First-principles data

1. LaSc2Al3N6 [P3m1]: DFT (LDA) formation energy per atom -1.58 eV/atom
2. Ca2AgSb [Fm-3m]: DFT-r2SCAN formation energy per atom -0.76 eV/atom
3. Zr6Cr3Ir2Au [Cmmm]: AM05 (remark: doubtful: it includes the strain energy of another functional's geometry) formation energy per atom -0.27 eV/atom
4. HHgCl3 [P-1]: r2SCAN+D3(BJ) formation energy per atom -0.74 eV/atom
5. Ga2AlNSb2 [I-4m2]: PET-OMat-S (machine-learned potential) formation energy per atom 0.42 eV/atom
6. HgZn3S3Se [P3m1]: DFT-PBEsol formation energy per atom -0.61 eV/atom
7. MgCd2ZnSe4 [Cm]: DFT (LDA) formation energy per atom -0.71 eV/atom
8. YSeO [Cmce]: DFT-r2SCAN formation energy per atom -2.80 eV/atom
9. ScTi2N2 [Immm]: DFT-HSE06 (remark: doubtful: it includes the strain energy of another functional's geometry) formation energy per atom -1.64 eV/atom
10. Zr2Co2NiPd [C2/m]: optB86b-vdW (remark: doubtful: it includes the strain energy of another functional's geometry) formation energy per atom -0.39 eV/atom
11. ordered CdSe0.25Te0.75 [P4/mmm]: MS2 (remark: doubtful: it includes the strain energy of another functional's geometry) formation energy per atom -0.30 eV/atom
12. KRhO2 [P-3m1]: DFT-HSE06 formation energy per atom -1.14 eV/atom
13. MoCuNi2 [I4/mmm]: TM formation energy per atom 0.09 eV/atom
14. BaCaMg [I4mm]: WC (remark: doubtful: it relaxed to a cell whose proportions differ from the given one's by over 8%) formation energy per atom -0.05 eV/atom
15. Ge2Si3C2 [R3m]: DFT (LDA) (remark: doubtful: it includes the strain energy of another functional's geometry) formation energy per atom 0.43 eV/atom
16. Ba2LaNbO6 [C2/m]: SevenNet-0 (machine-learned potential) formation energy per atom -3.02 eV/atom
17. Al2ZrTi [P4mm]: DFT-PBEsol formation energy per atom -0.19 eV/atom
18. SrNiGa3 [I4mm]: DFT-PBEsol formation energy per atom -0.46 eV/atom
19. BeCd3Te4 [I-42m]: PET-OMAD-S (machine-learned potential) formation energy per atom -0.36 eV/atom
20. SnGe7Si4 [P3m1]: DFT-HSE06 formation energy per atom 0.08 eV/atom
21. ordered V2Te0.5Se0.5 [Imma]: BEEF-vdW formation energy per atom -0.28 eV/atom
22. Ti3S4Se2 [Cm]: optB88-vdW (remark: doubtful: it includes the strain energy of another functional's geometry) formation energy per atom -1.41 eV/atom
23. ScGeSbSe4 [R3m]: r2SCAN+rVV10 formation energy per atom -0.82 eV/atom
24. CsCl-type TiRh: DFT-PBEsol formation energy per atom -0.72 eV/atom [experimental value: TiRh (phase not stated): formation enthalpy -143 kJ/mol (calorimetry at 1400 K, high-temperature mixing calorimetry)]